Computed values

monoclinic AgCu4 (0 0 1) surface [No. 12], 4.1 Å film / r2SCAN+D3(BJ)-ATM / mean density of states in a window of roughly ±0.2 eV centred on E_F: 0.285 states/eV per atom
Hf6B3N2 [C2/m] / MS-B86bl / mean density of states in a window of roughly ±0.4 eV centred on E_F: 0.359 states/eV per atom